First-principles data

AgPO3 (C2/m) was studied in r2SCAN+D4, where its reciprocal of the direction-averaged inverse hole effective mass equals 1.138 m_0.